Calculated properties

* PdNi3Si4 in Pm, +2.25% biaxial strain in the (100) plane: GFN1-xTB (tight binding) (remark: doubtful: it relaxed to a cell whose proportions differ from the given one's by over 8%) E_strain 4.774 meV per atom, avg. in-plane stress (+ = tension) 1.745 GPa